Within r²SCAN+rVV10, Ba3InSe4Cl (I4/mcm) is found to have a shear modulus of 22.4 GPa, a Young's modulus of 56.2 GPa, a Poisson ratio of 0.26, a density of 5.30 g/cm³, a hydrostatic bulk modulus of 38.4 GPa and a universal anisotropy index of 0.18.

Within r2SCAN meta-GGA, LuPtAl (Pnma) is found to have a shear modulus of 43.7 GPa, a Young's modulus of 118 GPa, a Poisson ratio of 0.35, a density of 11.7 g/cm³, a hydrostatic bulk modulus of 130 GPa and a universal anisotropy index of 0.94.